First-principles data

optB88-vdW on rev-vdW-DF2 geometries gives an ordered monolayer of the amine C18H39N (R-NH2 → RNH2*, R = octadecyl) on bare (111)-oriented iridium surface (3.93 molecules/nm², 1 per cell) (remark: not checked against measurements; noisy by about 0.05 eV) a work function of the uncoated surface of 5.77 eV.
optB88-vdW on rev-vdW-DF2 geometries gives an ordered monolayer of the carboxylic acid C5H10O2 (R-COOH → RCOO* + ½ H2, R = butyl) on bare (0001)-oriented titanium surface (4.49 molecules/nm², 1 per cell) (remark: not checked against measurements; r2SCAN+rVV10's magnetism here may be an artefact; noisy by about 0.05 eV) a work function of the uncoated surface of 4.58 eV.